Simulation summary

tetragonal Nb3MoAl4 [I4mm]
functional: TM
volume: 16.5 Å3/atom

SrPt2ZnGe [I-4m2]
functional: DFT (PBEsol)
volume: 19.6 Å3/atom